At the DFT (r2SCAN) level, rhombohedral YGe₃O₆H₃ (R3m) shows a ΔH_f of -1.51 eV/atom. According to PET-MAD-S 1.6 (machine-learned potential), trigonal Mg₆STe₅ (P3m1) has a ΔH_f of -1.15 eV/atom. According to DFT (PBEsol), LaCo2Ga (P63/mmc) has a ΔH_f of -0.30 eV/atom. According to DFT (PBEsol), Ag2BiScSe4 (Amm2) has a ΔH_f of -0.53 eV/atom.